Computed values

According to rev-vdW-DF2, Mo₅Ge₃ [P6₃/mcm, hexagonal] has an energy of formation of -0.01 eV per atom.